Q: What does rev-vdW-DF2 give for inward diffusion of F at the Si-terminated ZrSi2(021) surface (axes c < a < b, the most weakly bound atom of an adsorbed layer of 4.9 F atoms/nm² (3 per cell), with the others left on the surface, from its most stable site up to 2.58 Å deep to that 2.58 to 5.16 Å deep) (remark: not checked against measurements; metastable, as a structure with another adatom moved lies lower; the saddle leads to a state with another adatom moved; not the effective barrier, as the route passes a lower minimum that would trap the atom)?
A: The transition-state energy relative to the initial state, excluding zero-point energy is 0.48 eV.

Q: What does HSE06 ΔSCF on r2SCAN geometries give for an O atom (neighbours Ga at 1.84 Å (which has 4 O), Zn at 1.89 Å (4 O), Zn at 1.94 Å (4 O)) in a-Ga-Zn-O (cation ratio Ga:Zn = 1:2) (non-defective cell, melt-quench realization 5) (remark: not checked against measurements; a learned potential made the glass)?
A: The O 1s chemical shift in binding energy, referenced to the average of all O sites in the defect-free film is 0.02 eV.

Q: What does r2SCAN+rVV10 give for a parallel bilayer of MgBr2 with its upper layer shifted 1/6 of the cell's long diagonal from AbC CaB stacking (stacking written bottom to top (capitals = anions), AbC AbC at 1/3) (remark: not checked against measurements)?
A: The total energy relative to the AbC AbC-stacked bilayer is 32.63 meV per unit cell and the interlayer spacing d (between the facing atomic planes) is 3.638 Å.

Task: estimate the harmonic transition-state theory on rev-vdW-DF2 result for the reaction Ni(Me-amd)2* → Ni(Me-amd)* + Me-amd* on Al-terminated NiAl(100) (Me-amd: N,N'-dimethylacetamidinate) (remark: this method missed its lab check on barriers).
Answer: log₁₀ of the forward rate constant k_f (s⁻¹) at 200 °C 10.8, log₁₀ of the forward rate constant k_f (s⁻¹) at 300 °C 11.1, log₁₀ of the forward rate constant k_f (s⁻¹) at 400 °C 11.4, log10 of the backward rate constant in site⁻¹ s⁻¹ at 300 °C and unit coverages 3.1 and log10 γ at 300 °C, γ = reaction probability per gas-surface collision 0.0

Q: What does PBEsol on HSE06 geometries give for As on Si's site next to Si on C's site in 4H-SiC [P63mc] (4H polytype, charge 0, spin 1/2, on the hexagonal site of C and the quasi-cubic site of Si, about Cs symmetry, nucleus: Si with 4 C at 1.86 to 1.89 Å, 2.81 Å from the atom with the most spin, mean of 2 alike) (remark: this charge is never the stable one; the isotropic part lacks core polarization)?
A: The ²⁹Si isotropic hyperfine coupling constant is -15.6 MHz and the anisotropic ²⁹Si hyperfine constant b (A∥ = a + 2b) is -0.64 MHz.

Q: What does PBEsol on rescaled r2SCAN geometries give for an unsupported (100) film with a thickness of 0.7 nm, made of Ru₂Si [Pnma] (slab of 16 atomic layers cleaved to leave Ru 0.18 Å above the underlying Si plane on each face) (remark: functionals differ widely on its moments)?
A: The density of states at the Fermi level is 1.01 states/(eV atom).

Task: estimate the DFT-r2SCAN result for cleavage on the (001) plane of Ni2Si [Pnma] (Co2Si-type structure, axes b < a < c, cut between atomic planes 0.63 Å apart, with Ni outermost on both sides) (remark: not checked against measurements).
Answer: ideal work of separation to form two surfaces relaxed with (1×1) periodicity 4.45 J m⁻², unrelaxed work of separation (both surfaces combined) 4.72 J m⁻², maximum traction under rigid separation 31.1 GPa, opening displacement at peak traction 0.5 Å and unrelaxed cleavage energy per broken bond 0.38 eV

Task: estimate the DD-PBE0 on HSE06 geometries result for the scandium-hydrogen pair (Sc_Hf–Hᵢ) in monoclinic hafnium dioxide [P2₁/c] (charge -1, spin 1/2, about C1 symmetry, nucleus: Hf with 7 O at 2.04 to 2.26 Å, 5.79 Å from the atom with the most spin) (remark: hardly checked against measurements for such a metal; this charge is never the stable one; the orbital term is left out, and may be large; the isotropic part lacks core polarization).
Answer: A_iso(¹⁷⁷Hf) 22.5 MHz and dipolar ¹⁷⁷Hf hyperfine coupling constant T (A∥ = a_iso + 2T) -0.49 MHz